[RS-DDH] LaYTl2Te3S (space group Pm): calculated band gap = 1.69 eV
[GGA-PBEsol] Ga₄CN₂O (space group I4̄2m), lattice parameters set to Al₄CN₂O values: calculated band gap = 1.99 eV
[HSE] AgCuAl2Se4 (space group I-42m): calculated band gap = 1.78 eV
[HISS] Lu2C3N6 (space group R32), +1.5% biaxial strain in the (10-10) plane: calculated band gap = 5.39 eV